DFT results

Crystal  Space group  Case  Method  Result
N6NbTa5  No. 146  P = 3 GPa  PBEsol  N(E) within ~0.4 eV of E_F 0.252 states/eV per atom
CaPbSn2O6  P4/mmm  -  PBEsol  theoretical band gap E_g 1.55 eV
HfSiC2  R3m  -  PET-OMat-S (machine-learned potential)  G_Hill 53.35 GPa; VRH-averaged elastic modulus E 144.0 GPa; stiffness matrix element C11 272.7 GPa; stiffness matrix element C12 85.85 GPa; stiffness matrix element C13 95.72 GPa; stiffness matrix element C33 343.9 GPa
Ge7Si  No. 25  -  PBE  heat of formation 0.01 eV atom⁻¹